First-principles data

Task: estimate the B3LYP-D4/C-PCM with no outer waters result for the [Hf(C$_{5}$H$_{7}$O$_{2}$)$_{2}$(OH)$_{2}$(H$_{2}$O)] species in an aqueous medium (pentagonal bipyramidal, singlet, ligand bound by 4 carbonyl O; ligand, in any protonation state: acetylacetonate).
Answer: shortest bond length from Hf to the ligand's carbonyl O 2.153 Å, longest bond length from Hf to the ligand's carbonyl O 2.230 Å, shortest hafnium–hydroxide bond length 2.023 angstrom, Hf–OH bond length (max) 2.064 angstrom and Hf–OH2 bond length 2.347 angstrom